DFT results

formula  symmetry  case  theory  remark  magnetic moment per atom [μB/atom]
Hf2Se4Te2V  C2/m  under an applied pressure of 3 GPa  r2SCAN+D3(BJ)  -  0.2
FeZn6  Fm-3m  -  DFT-LDA  -  0.1
Ba6N6ORe2  R-3  +0.8% isotropic strain within the (0001) plane  hybrid DFT (HSE06)  -  0.0
Mn3O6W  R-3  [11-20] axis strained uniaxially by -1%  DFT-LDA  not the ground state  1.5
Ga3Np  P4/mmm  [110] axis strained uniaxially by +2.25%  optB86b-vdW  not the ground state  0.0
Ba2MgMnO6  Fm-3m  -  LAK  -  0.1
CdMnSi  P4/nmm  -  DFT (PBEsol)  not the ground state  0.5
C10H24Cu2N4O8  P-1  under an applied pressure of 2 GPa  SCAN+rVV10  not the ground state  0.0
chromium titanium aluminum carbide  P63/mmc  applied [11-20]–[0001] shear of +3.38%  AM05  -  0.2
Cl5CuFr2  P4/mmm  +1.5% isotropic strain within the (001) plane  DFT (r2SCAN)  doubtful: the k-mesh, or the interpolation on it, may be too coarse  0.2
Rh3Ni2Cu  P3m1  -  vdW-DF  -  0.4
HgMnZn3Zr  R3m  [0001] axis strained uniaxially by +1.6%  MVS  -  0.3
Ca2CrF10V  P-1  under an applied pressure of 6 GPa  AM05  -  0.4
TiCr2S6  C2/m  -1.5% uniaxial strain along [010]  TASK  -  0.5
strontium iron tungstate  Fm-3m  ferromagnetic order  HSE12s  doubtful: the run may have ended in a false, metastable or unconverged electronic or spin state  0.0
TaNb2Cr2N5  Imm2  at 10 GPa  DFT (r2SCAN)  -  0.5